Calculations on the aqueous cleavage of the P-O bond of PO(OH)2-OSi(OH)3 (a cluster model of phosphosilicate glass) by water (helped by H3PO4) (3 extra explicit H2O, [etchant] = 1 M, associative pathway) with ωB97M-V/SMD//B3LYP-D4 (remark: this method missed its lab check) yield a Gibbs free energy of the reactant complex relative to the separated reactants at 25 °C of 1.6 kJ/mol, a relative Gibbs free energy of TS1 (P-O bond forming and 2 H transfers, 25 °C, separated reactants set to zero) of 93.7 kJ/mol, a relative Gibbs energy of the intermediate adduct (25 °C, separated reactants taken as zero) of 80.4 kJ/mol, a free energy at 25 °C of the transition state TS2 for P–O cleavage with 2-fold H transfer relative to the reactants at infinite separation of 97.5 kJ/mol and a Gibbs free energy of the product complex relative to the separated reactants at 25 °C of -3.9 kJ/mol.